Computed values

[r²SCAN+U] ordered Sr0.5Ca3.5Mn3AlO10 in #1: magnetisation = 0.21 T
[r²SCAN+U] TiVO4 (titanium vanadium oxide) in #6: energy of formation = -2.9 eV/atom
[DFT-r2SCAN] intermetallic Ta5Cr in #12: bulk modulus = 202 GPa
[DFT-r2SCAN] intermetallic CaAuZn11 in #12: permittivity at 633 nm (ε1) = -16, permittivity at 633 nm (ε2) = 25
[DFT-r2SCAN] intermetallic Nb2V2CoNi in #38: mean Bader charge (Nb) = 0.67 e, mean Bader charge (V) = 0.29 e, mean Bader charge (Co) = -1.09 e, mean Bader charge (Ni) = -0.84 e
[DFT-r2SCAN] Sc2Co2Al in Immm: elastic constant (C11) = 174 GPa, elastic constant (C12) = 80.1 GPa, elastic constant (C13) = 89.5 GPa, elastic constant (C22) = 221 GPa, elastic constant (C23) = 60.2 GPa, elastic constant (C33) = 165 GPa
[DFT-r2SCAN] Au8Sn in Immm: calculated band gap with spin-orbit coupling = 0.00 eV
[DFT-r2SCAN] Rb2Mg(TeO3)2 in #166: energy above hull = 24 meV/atom, cohesive energy = 3.98 eV/atom, density = 4.68 g/cm³, formation energy with spin-orbit coupling = -1.715 eV/atom
[DFT-r2SCAN] LiAm2O3 in Immm: states at the Fermi level = 0.67 per eV per atom
[DFT-HSE06] CeGdZn2As2O2 in #99: calculated band gap = 1.5 eV
[DFT-r2SCAN] intermetallic Zr3PtGa3 in #12: states at the Fermi level = 0.47 per eV per atom
[r²SCAN+rVV10] Sr6Bi2PSe in #14: magnetisation = 0.031 T, spin polarisation at Fermi level = 91 %
[r²SCAN+U] Cs3Pb2CuF9 in C2/m: mean Bader charge (Cs) = 0.91 e, mean Bader charge (Pb) = 1.58 e, mean Bader charge (Cu) = 1.41 e, mean Bader charge (F) = -0.81 e
[r²SCAN+rVV10] C14H2F10N2O2 in #14: energy above hull = 290 meV/atom, cohesive energy = 5.32 eV/atom, density = 2.12 g/cm³
[r²SCAN shifted to the HSE06 gap] AgInMo2O8 (silver indium molybdenum oxide) in #164: refractive index at long wavelengths = 1.93, electronic permittivity = 3.74, refractive index at 589 nm = 1.98, birefringence at long wavelengths = 0.030, birefringence at 589 nm = 0.026, Abbe number = 30
[DFT-r2SCAN] TaP (tantalum phosphide) in #187: nearest neighbours (Ta–P) = 2.53 Å
[DFT-r2SCAN] intermetallic Sc4Ir5In in #123: nearest neighbours (Sc–Ir) = 2.75 Å, nearest neighbours (Ir–In) = 2.81 Å
[r²SCAN shifted to the HSE06 gap] cristobalite-type BAsO4 in #82: refractive index at long wavelengths = 1.68, electronic permittivity = 2.81, refractive index at 589 nm = 1.69, birefringence at long wavelengths = 0.028, birefringence at 589 nm = 0.029, Abbe number = 64; vs measured: refractive index 1.68 (tetragonal, at 589 nm)
[r²SCAN shifted to the HSE06 gap] SrAgVO4 (strontium silver vanadium oxide) in #11: onset of direct absorption at 1 per μm = 4.27 eV, calculated onset above band gap = 0.24 eV, onset of direct absorption at 10 per μm = 4.55 eV, direct absorption at 589 nm = 0.00 per μm, efficiency of an ideal solar cell 0.5 μm thick by direct absorption = 0.0 %
[r²SCAN+rVV10] TaNbS4 in P-6m2: mean Bader basin volume (Ta) = 12.6 Å³, mean Bader basin volume (Nb) = 12.6 Å³, mean Bader basin volume (S) = 23.4 Å³
[r²SCAN+U+rVV10] K3Mn2Br2Cl5 in #139: distance to the next valence band of its spin = 0.00 eV
[DFT-r2SCAN] intermetallic BaSr2Ca6 in #187: energy of formation = 0.1 eV/atom
[DFT-HSE06] BiTiTaO6 (bismuth titanium tantalum oxide) in #163: calculated least direct gap = 3.29 eV, calculated band gap with spin-orbit coupling = 2.57 eV, calculated least direct gap with spin-orbit coupling = 2.74 eV
[r²SCAN+rVV10] ordered GaSb0.5P0.5 in #115: bulk over shear modulus = 1.59, longitudinal sound speed = 5.02 km/s, transverse sound speed = 2.93 km/s, mean sound speed = 3.25 km/s, Debye temperature = 336 K, minimum lattice thermal conductivity = 0.73 W/(m K)
[DFT-r2SCAN] Ni4Cu3Sn in Pmma: resistivity times mean free path along worst axis = 14.8 ×10⁻¹⁶ Ω m²
[r²SCAN+rVV10] Cs3IF2 in #71: electron mass (along b) = 0.36 m_e, electron mass (along a) = 0.41 m_e, electron mass (along c) = 0.51 m_e
[DFT-r2SCAN] SrCuIn6 in P4/mmm: electrons per atom (filled shells, Cu 3d) = 9.7, band centre from the Fermi level (filled shells, Cu 3d) = -3.34 eV, electrons per atom (filled shells, In 5s) = 1.1, band centre from the Fermi level (filled shells, In 5s) = -5.95 eV, electrons per atom (filled shells, In 5p) = 2.2, band centre from the Fermi level (filled shells, In 5p) = -3.23 eV
[r²SCAN+rVV10] intermetallic Sr2IrZn in #160: nearest neighbours (Ir–Zn) = 2.50 Å, nearest neighbours (Sr–Ir) = 3.18 Å, nearest neighbours (Sr–Zn) = 3.18 Å
[DFT-HSE06] RbGaO2 (rubidium gallium oxide) in #61: calculated least direct gap = 4.90 eV, calculated band gap with spin-orbit coupling = 4.88 eV
[r²SCAN+SOC] NaLiInF5 in C2/c: valence spin splitting = 0.00 meV, valence spin splitting coefficient α = 0.00 eV Å, conduction spin splitting = 0.00 meV, conduction spin splitting coefficient α = 0.00 eV Å
[DFT-r2SCAN] ScRu6As4 (scandium ruthenium arsenide) in #187: interband ε2 (3 eV) = 15, interband ε2 (5 eV) = 10
[r²SCAN+U] Cr3BO6 in #62: net moment = 0.0 μB/atom